Simulation summary

At the DFT (PBEsol) level, Ge substituting for C in Mo3Al2C [P4132] (1 in 4) shows an energy of substitution of 1.96 eV.
According to SG4, Hg substituting for Zn in Ti3WZn2 [P4/mmm] (1 in 8) (remark: doubtful: it includes the strain energy of another functional's geometry) has an energy of substitution of 0.12 eV.
At the DFT (LDA) level, In_Ga (site 4 of 4) in trigonal Ga4Al2P3Sb3 [P3m1, #156] (site fraction 1/12) (remark: doubtful: it includes the strain energy of another functional's geometry) shows an energy of substitution of 0.02 eV.
According to DFT (r2SCAN), Sb_S (next to 1 Cr, 2 Ga and 1 Mg) in orthorhombic MgCrGaS4 [Imma, #74] (site fraction 1/16) (remark: doubtful) has an energy of substitution of 3.20 eV.
According to PET-OMat-S (machine-learned potential), Sb_Te in orthorhombic ordered Cd0.75Hg0.25Se0.5Te0.5 [Amm2, #38] (site fraction 1/8) has an energy of substitution of 1.26 eV.
At the r2SCAN+SOC level, Cd_Ag (site 2 of 2) in tetragonal Ag3SnSe4 [I-42m, #121] (site fraction 1/12) (remark: doubtful: it includes the strain energy of another functional's geometry) shows an energy of substitution of -1.52 eV.
At the DFT (PBEsol) level, Ti substituting for Ni in L12 MnNi3 [Pm-3m] (1 in 24) shows an energy of substitution of -0.75 eV.
According to AM05, Ag_Nb in layered lithium niobite (site fraction 1/8) (remark: doubtful: it includes the strain energy of another functional's geometry) has an energy of substitution of 6.40 eV.
According to DFT (PBEsol), Pt_Ni in tetragonal NiGe (nickel germanide) [P4/nmm, #129] (site fraction 1/16) has an energy of substitution of -0.10 eV.
At the mBEEF level, Pb_Sn in trigonal Ag3In4Sn [P3m1, #156] (site fraction 1/4) (remark: doubtful: it includes the strain energy of another functional's geometry) shows an energy of substitution of -0.04 eV.
According to hybrid DFT (HSE06), Bi substituting for Te (site 4 of 4) in Ge8SSe3Te4 [Pm] (1 in 8) (remark: doubtful: it includes the strain energy of another functional's geometry) has an energy of substitution of 1.23 eV.
According to hybrid DFT (HSE06), Zr substituting for La in LaPtBN [P4/nmm] (1 in 8) has an energy of substitution of 1.23 eV.